{"formula": "elementary step Ta(CH3O)3(NH)(ad) → Ta(CH3O)2(NH)(ad) + CH3O(ad) on ε-TaN(10-11) terminated by N atoms", "xc": "rev-vdW-DF2", "Ta-O bond length in the transition state (breaking bond) [Å]": 2.85, "ν_imag of the transition state (magnitude, slab frozen) [1/cm]": 141, "net Bader charge of the adsorbate at the transition state [e]": -0.55, "zero-point energy correction to the forward activation energy [eV]": -0.05}